crystal	space group	system	functional	remark	result
NbW3S7Se	Cm	free-standing 2D crystal, 1-layer	r2SCAN+D3(BJ)	doubtful	WF 5.89 eV
pyrite-type SnO2	Pa-3	Mo substituting for Sn, 12.5% Mo	DD-RSH-CAM	-	total magnetic moment per cell 1.998 μ_B; largest atomic spin magnetic moment 1.772 μ_B
Ni2HfGe2	P4/nmm	V_Ni[0] center (5-fold site), periodic cell with 40 atoms	rev-vdW-DF2	-	density of states N(E) averaged over approximately EF ± 0.4 eV 0.514 states/eV per atom
Au2SbF8	C2/m	free-standing 2D crystal, N = 2 layers	rev-vdW-DF2	-	average nearest-neighbor distance 1.928 Å; height difference Δz between the highest and lowest atoms 6.780 Å; mean interlayer distance 4.381 Å
PtNi2Al3	P-3m1	-	r2SCAN meta-GGA	-	cell volume per atom 12.7 Å3/atom
Mn2Fe3Al4	P-3m1	(10-10) surface, 3.5 Å thick film	HSE06 hybrid DFT	-	computed electronic band gap 0.00 eV
Ba3Sc2WO9	P-3m1	V_Ba[0] center (site 1 of 2), 30-atom simulation cell, with respect to the elemental phases	r2SCAN meta-GGA	-	E_form 9.53 eV
ordered W0.5Mo0.5Ge0.25Si1.75	P4mm	W_Mo[0] center (next to 1 Ge and 9 Si), periodic cell with 48 atoms	r2SCAN meta-GGA	-	average outward relaxation of the first-neighbor shell around the defect 0.001 Å; max. displacement of host atoms 0.004 Å